{"compound": "Hf3PtSe8 (hafnium platinum selenide)", "space_group": "P-3m1", "system": "neutral Pt monovacancy (V_{Pt}), 48-atom cell", "method": "M05-2X", "remark": "doubtful", "calculated largest energy gap near the Fermi level [eV]": 1.857, "calculated electronic gap between occupied and empty levels [eV]": 1.857}
{"compound": "ordered Sn0.25Ge0.75S0.5Te0.25Se0.25", "space_group": "Cm", "method": "r²SCAN", "remark": "doubtful: it includes the strain energy of another functional's geometry", "mixing enthalpy with respect to R3m SnGe3S2Se2 and R3m SnGe3S2Te2 [meV/atom]": 2.933}
{"compound": "intermetallic Co2NiCu3Al6", "space_group": "P1", "system": "Li-on-Cu substitution (Li_{Cu}) (site 2 of 3), 1 in 9", "method": "HSE12", "average DOS within approximately ±0.4 eV of the Fermi level [states/eV per atom]": 0.166, "near-EF spin polarization [%]": -8.90, "maximum local spin moment [μB]": 1.565}
{"compound": "intermetallic V5Ru2(100) surface", "space_group": "C2/m", "system": "9.3 Å film", "method": "BEEF-vdW", "remark": "doubtful: it includes the strain energy of another functional's geometry", "surface energy per unit area [J/m²]": 3.16}